First-principles data

Gd3Y13O24(21-1) surface in No. 5 (top layer 3 O, then 3 O, 3 O, 3 O and GdY5, from the bulk band edges) was studied in r²SCAN, where its E_vac − E_VBM equals 6.00 eV.
Within r²SCAN+rVV10 with HSE06 band edges, a Sc-for-Mo substitution in 2H-molybdenum disulphide (remark: further charges may be stable) is found to have a no-phonon line energy for electron trapping by the defect in charge state 0 of 1.30 eV, a reorganisation energy λ for electron capture by a centre of charge 0 of 0.02 eV, a luminescence peak if a centre of charge 0 captures an electron radiatively of 1.29 eV and a full width at half maximum of the emission band at room temperature for electron capture at charge 0 of 0.07 eV.
A disordered solid solution of Mo3Si0.75Ga0.25 in No. 223 was studied in r²SCAN, where its ΔH_mix equals -2.5 meV/atom, its solid-solution interaction parameter W equals -0.054 eV per shared site, its crystal density equals 9.22 g/cm3 and its volume in excess of the Vegard's law prediction equals 0.0 %.
A disordered solid solution of Rh0.746Co0.254 in No. 225 was studied in r²SCAN, where its V/N equals 13.2 Å^3/atom.